First-principles data

Within WC, Mn₅Ni in Amm2, no. 38 is found to have a near-Fermi-level density of states (DOS, window half-width ≈ 0.2 eV) of 1.302 states/eV per atom. Hf₄Mo₃ in R-3m, no. 166 (constrained to the Nb₄Mo₃ lattice) was studied in DFT (PBEsol), where its near-Fermi-level density of states (DOS, window half-width ≈ 0.2 eV) equals 1.229 states/eV per atom, its VRH shear modulus G equals 51.11 GPa, its Young's modulus (Voigt–Reuss–Hill average) equals 142.7 GPa, its elastic stiffness c11 equals 300.0 GPa, its elastic stiffness c12 equals 202.3 GPa and its elastic stiffness c13 equals 192.3 GPa. Ta₅Mo in Cmmm, no. 65 (under 12 GPa) was studied in DFT (r2SCAN), where its near-Fermi-level density of states (DOS, window half-width ≈ 0.2 eV) equals 1.027 states/eV per atom. Y₄PtGa₃ in Imm2, no. 44 was studied in DFT (LDA), where its near-Fermi-level density of states (DOS, window half-width ≈ 0.2 eV) equals 0.751 states/eV per atom. Within N12, Sc₄ZrFe₅ in P4/mmm, no. 123 (under 6 GPa) is found to have a near-Fermi-level density of states (DOS, window half-width ≈ 0.2 eV) of 1.137 states/eV per atom and a highest spin magnetic moment among all atomic sites of 1.113 μ_B. EuNiGa₆ in P4/mmm, no. 123 was studied in LDA (VWN), where its near-Fermi-level density of states (DOS, window half-width ≈ 0.2 eV) equals 0.385 states/eV per atom and its highest spin magnetic moment among all atomic sites equals 6.663 μ_B. Cr₄Mg₂CAs in P-3m1, no. 164 was studied in DFT (PBEsol), where its near-Fermi-level density of states (DOS, window half-width ≈ 0.2 eV) equals 0.989 states/eV per atom, its DOS spin polarization near E_F equals 5.18 %, its VRH shear modulus G equals 83.93 GPa, its Young's modulus (Voigt–Reuss–Hill average) equals 208.1 GPa, its elastic stiffness c11 equals 252.0 GPa and its elastic stiffness c12 equals 74.60 GPa. Within WC, Sr2Pt3Sb4 in P-4m2 is found to have a near-Fermi-level density of states (DOS, window half-width ≈ 0.2 eV) of 0.431 states/eV per atom.